r2SCAN run on CsRh5S8 in C2/m finished: number of electrons in occupied 5p states per Cs atom = 6.0, Cs 5p-band center vs. VBM (occupied states) = -8.82 eV, number of electrons in occupied 4d states per Rh atom = 7.8, Rh 4d-band center vs. VBM (occupied states) = -2.76 eV, number of electrons in occupied 3p states per S atom = 4.4, S 3p-band center vs. VBM (occupied states) = -3.79 eV
r2SCAN run on CaCu₂In₅ in Immm finished: number of electrons in occupied 3d states per Cu atom = 9.7, Cu 3d-band center vs. E_F (occupied states) = -3.53 eV, number of electrons in occupied 5s states per In atom = 1.2, In 5s-band center vs. E_F (occupied states) = -5.73 eV, number of electrons in occupied 5p states per In atom = 2.3, In 5p-band center vs. E_F (occupied states) = -3.47 eV
r2SCAN run on Ba₂Mg₃GaSn₄ in P-4m2 finished: unscreened Drude plasma energy = 3.94 eV, minimum unscreened plasma energy over polarizations = 0.48 eV, position of the lowest plasmon resonance = 11.19 eV, α_s (opaque sample) = 44 %, luminous transmittance T_lum for a 10 nm thin film = 21 %, spectral extent of optical hyperbolicity = 0.69 eV
r2SCAN run on Ba3Sr2Al5Sn in P-6m2 finished: real part of the relative permittivity at 633 nm = 4.2, ε_2 at 633 nm = 20
r2SCAN run on NiRhPtGe in Fmmm finished: number of electrons in occupied 3d states per Ni atom = 8.8, Ni 3d-band center vs. E_F (occupied states) = -1.92 eV, number of electrons in occupied 4d states per Rh atom = 8.4, Rh 4d-band center vs. E_F (occupied states) = -2.75 eV, number of electrons in occupied 5d states per Pt atom = 9.0, Pt 5d-band center vs. E_F (occupied states) = -3.78 eV
r2SCAN run on Ba₂Pd₃In₄Sn in P-4m2 finished: N(E_F) including spin-orbit coupling = 0.59 per eV per atom
r2SCAN run on VPd3Au12 in P4/mmm finished: N(E_F) including spin-orbit coupling = 0.47 per eV per atom
r2SCAN run on Sc₂AsTe in R3m finished: unscreened Drude plasma energy = 2.88 eV, minimum unscreened plasma energy over polarizations = 1.37 eV, position of the lowest plasmon resonance = 0.81 eV, threshold photon energy ħω_ib for interband absorption = 0.83 eV, transparency bandwidth above the plasmon resonance = 0.02 eV, α_s (opaque sample) = 60 %